DFT results

DFT (PBEsol) run on RuNiSi4 (R-3m), at p = 10 GPa finished: average DOS within approximately ±0.2 eV of the Fermi level = 0.318 states/eV per atom